DFT results

Within r²SCAN, Ta3Al5 [#65] (remark: without LO-TO splitting) is found to have a highest-frequency Γ mode without LO–TO splitting of 352 1/cm.